Simulation summary

Within HSE06, the (1 0 0) surface plane of orthorhombic Fe2Pt3 [Fdd2] (t_film = 9.2 Å) (remark: doubtful: it includes the strain energy of another functional's geometry) is found to have a surface energy γ of 1.5 J m⁻².

Within MEAM (force field), the (10-11) surface plane of rhombohedral Co7Pt6 [R-3m] (t_film = 8.1 Å) is found to have a surface energy γ of 1.0 J m⁻².

Within MS1, the (11-20) surface of HfZrCTe [P-3m1] (8.7 Å film) (remark: doubtful: it includes the strain energy of another functional's geometry) is found to have a surface energy γ of 1.6 J m⁻².

Within r2SCAN, the (10-11) surface plane of rhombohedral Y4Ir2Pd [R-3m] (t_film = 8.2 Å) is found to have a surface energy γ of 1.4 J m⁻².

Within PET-OMat-S (machine-learned potential), the (110) surface of BaCaZnIn [F-43m] (8.3 Å film) is found to have a surface energy γ of 0.4 J m⁻².

The (1 0 1) surface plane of tetragonal Nb2Si [I4/mcm] (t_film = 7.8 Å) was studied in LDA (remark: doubtful: it includes the strain energy of another functional's geometry), where its surface energy γ equals 2.7 J m⁻².

Within r²SCAN+D3(BJ), the (010) surface of HfSnGe2O8 [Imm2] (9.9 Å film) is found to have a surface energy γ of 1.4 J m⁻².

The (11-20) surface plane of hexagonal ScVB4 [P6/mmm] (t_film = 6.0 Å) was studied in r2SCAN, where its surface energy γ equals 3.4 J m⁻².

The (1 0 0) surface plane of orthorhombic NiSbAs [Pmn21] (t_film = 9.3 Å) was studied in r2SCAN, where its surface energy γ equals 1.0 J m⁻².

The (10-10) surface plane of hexagonal Ag5Se [P-62m] (t_film = 13.1 Å) was studied in HSE06 (remark: doubtful: it includes the strain energy of another functional's geometry), where its surface energy γ equals 0.5 J m⁻².

The (1 0 1) surface plane of tetragonal Ag2Cu5 [I4/mmm] (t_film = 8.2 Å) was studied in r2SCAN, where its surface energy γ equals 1.5 J m⁻².

Within SevenNet-l3i5 (machine-learned potential), the (0 1 0) surface plane of monoclinic HfTi2CrC4 [C2/m] (t_film = 6.1 Å) is found to have a surface energy γ of 2.8 J m⁻².